Compound	Space group	Case	Functional	Remark	Surface energy γ [J/m^2]
Y2PtAl intermetallic	P4/mmm	(1 1 0) slab, 12.5 Å thick film	HSE06	doubtful: it includes the strain energy of another functional's geometry	1.2
Y3Cu2Zn4 intermetallic	C2/m	(0 0 1) slab, 15.1 Å thick film	r2SCAN+SOC	doubtful: it includes the strain energy of another functional's geometry	1.1
gallium aluminum chloride (GaAlCl4)	P21/c	(0 0 1) slab, 14.1 Å thick film	vdW-DF3-opt2	doubtful: it includes the strain energy of another functional's geometry	0.2
Ag8In3	C2/m	(110) surface, 7.4 Å film	HSE06	doubtful: it includes the strain energy of another functional's geometry	0.8
yttrium rhodium arsenide (YRh2As2)	P4/nmm	(1 0 0) slab, 4.2 Å thick film	AM05	doubtful: it includes the strain energy of another functional's geometry	1.2
PtPd5 intermetallic	C2/m	(0 1 0) slab, 16.5 Å thick film	PET-MAD-S 1.6 (machine-learned potential)	-	1.8
MoMnFeAl intermetallic	F-43m	(1 1 0) slab, 4.1 Å thick film	rMS-RPBEl	doubtful: it includes the strain energy of another functional's geometry	2.4
MoPt3Cu2	P4/mmm	(101) surface, 5.3 Å film	HSE06	doubtful: it includes the strain energy of another functional's geometry	2.0
hafnium zirconium titanium nitride (HfZrTi2N4)	P4mm	(1 1 0) slab, 4.4 Å thick film	r2SCAN	-	1.5
Cd5Se3Te2 (0 1 0)	R3m	4.4 Å thick film	HSE06	-	0.2
Ti2MoAl3 intermetallic	Cmmm	(1 0 0) slab, 6.1 Å thick film	HSE06	doubtful: it includes the strain energy of another functional's geometry	1.9
Mg4La2PtAg	Amm2	(110) surface, 5.8 Å film	HSE06	doubtful: it includes the strain energy of another functional's geometry	1.0
CrPt3 intermetallic	P63/mmc	(0001) slab, 6.7 Å thick film	r2SCAN	-	1.7
perovskite YGaO3	Pnma	(100) surface, 5.5 Å film	MACE-MPA-0+D3(BJ) (machine-learned potential)	-	1.5
Al2SbBi (1 1 0)	I-42d	4.4 Å thick film	SevenNet-l3i5 (machine-learned potential)	-	0.4
MgY2Au intermetallic	P4/mmm	(1 1 0) slab, 7.8 Å thick film	PBEsol	-	1.1
Ag3Zn3Ga2 intermetallic	C2/m	(0 1 0) slab, 8.5 Å thick film	HSE06	doubtful: it includes the strain energy of another functional's geometry	0.8
iron gold antimonide (FeAuSb4)	P21/c	(0 1 0) slab, 12.8 Å thick film	LDA	doubtful: it includes the strain energy of another functional's geometry	0.8
iridium bismuth oxide (IrBiO4)	P21/c	(0 0 1) slab, 3.7 Å thick film	PBEsol	-	0.7
Ag3Sn intermetallic	P63/mmc	(0001) slab, 4.7 Å thick film	LDA	doubtful: it includes the strain energy of another functional's geometry	1.0
La3Ag2Zn intermetallic	P4/mmm	(1 0 1) slab, 10.6 Å thick film	PBEsol	-	1.1
CaAg2Zn2 intermetallic	I4/mmm	(1 0 0) slab, 4.2 Å thick film	PBEsol	-	0.9
yttrium gold germanide (Y3Au2Ge4)	C2/m	(1 1 0) slab, 8.0 Å thick film	r2SCAN	-	1.0
Ag4In5 intermetallic	C2/m	(1 0 0) slab, 15.0 Å thick film	r2SCAN	-	0.6